compound & system & functional & remark & result \\
\hline
(2×2)-O_hcp/Ru(0001) at θ_O = 0.25 & C atom (bonded to 2 H, C and S) of intact adsorbed HexSH, 0.99 nm⁻² coverage & r2SCAN on r2SCAN+rVV10 geometries & - & Bader charge on C in the ground state -0.10 e; Bader charge on C in the core-hole state, including the charge of the hole -1.08 e; extra electrons in the adsorbate's Bader volumes with the core hole relative to the ground state (overestimate of charge transfer) 0.56 \\
α-cristobalite SiO2(101) with 4.9 single silanols per nm² & C atom (in a molecule with no bond to the surface; bonded to H and 2 O) of intact adsorbed HCOOH, coverage 0.61 per nm² & r2SCAN on r2SCAN+rVV10 geometries & less sure, as electrons probably drifted into a level that the hole pulls down & Bader charge on C in the core-hole state, including the charge of the hole 0.53 e; extra electrons in the adsorbate's Bader volumes with the core hole relative to the ground state (overestimate of charge transfer) 0.13 \\